| formula | symmetry | method | result |
|---|---|---|---|
| MnB4 (manganese tetraboride) | Pnnm | DFT-r2SCAN | formation energy from the elements -0.2 eV/atom |
| CuGd2Li | Fm-3m | DFT-PBE | total magnetic moment per atom 0.0 μB/atom |
| CdCaF4 | R-3m | DFT-HSE06 | computed direct band gap 6.95 eV |
| BaGdCuTe3 | Cmcm | DFT-r2SCAN | shear modulus of elasticity 17 GPa; tensile modulus 44 GPa |